At the rev-vdW-DF2 level, the reaction Ru(CH2CHCHCH2)(PhEt)* → Ru(CH2CHCHCH2)* + PhEt* on Ru(0001) precovered with 5.0 O per nm² (1.59 nm² cell, PhEt: ethylbenzene) (remark: this method missed its lab check on clean surfaces' barriers) shows an E_TS − E(gas-phase reactant) of -2.49 eV and a transition-state destabilization relative to the clean surface, both energies referenced to the gas (positive = less stable) of 0.78 eV.

According to rev-vdW-DF2, the reaction MoH2Cp2* → MoHCp2* + H* on Mo(110) precovered with 11.4 H per nm² (1.75 nm² cell) (remark: this method missed its lab check on clean surfaces' barriers) has an E_TS − E(gas-phase reactant) of -3.42 eV and a transition-state destabilization relative to the clean surface, both energies referenced to the gas (positive = less stable) of 1.07 eV.

At the RPBE//rev-vdW-DF2 level, the reaction RhCl(CO)2* → RhCl(CO)* + CO* on Rh(211) precovered with 7.5 NH per nm² (1.07 nm² cell) (remark: the layer rearranges into a higher form than its reference, and a lower one may exist) shows an E_TS − E(gas-phase reactant) of -1.16 eV and a transition-state destabilization relative to the clean surface, both energies referenced to the gas (positive = less stable) of 1.46 eV.

According to RPBE//rev-vdW-DF2, HCHO(ads) → CH2(ads) + O(ads) on Ir(111) at a CH2CHCH2 precoverage of 2.9 nm⁻² (slab area 1.03 × 10⁻¹⁴ cm² per cell) (remark: any barrier to entering the layer is left out) has an E_TS − E(gas-phase reactant) of 1.17 eV.